Simulation summary

[r²SCAN] LuFe4P2 (P42/mnm, tetragonal): formation energy = -0.63 eV per atom
[r²SCAN+D4] P2NHF4 (C2/c, monoclinic): formation energy = -1.75 eV per atom